PBEsol on HSE06 geometries gives a substitutional copper impurity at the lanthanum site (Cu_La) in hexagonal lanthana (charge +2, spin 1, about C1 symmetry, nucleus: La with 7 O at 2.29 to 2.69 Å, 2.67 Å from the atom with the most spin) (remark: a lower, rearranged state exists; the isotropic part lacks core polarization) an A_iso(¹³⁹La) of -13.3 MHz and a b(¹³⁹La) (A∥ = a_iso + 2b) of 13.8 MHz.